## monoclinic InGaZnO4 (indium gallium zinc oxide) [P2/m, #10], H interstitial complexed with antisite Zn on the Ga sublattice, Ga and Zn ordered in rows, charge 0, atom: Zn with 5 O at 1.94 to 2.17 Å, part of the defect
r2SCAN ΔSCF results
remark: such values missed their lab check, which had only other elements
Zn 2p core-level binding energy shift from the defect-free crystal: 0.08 eV
initial-state Zn 2p binding-energy shift with respect to the pristine crystal: 0.07 eV
screening contribution to the Zn 2p binding-energy shift with respect to the pristine crystal: 0.01 eV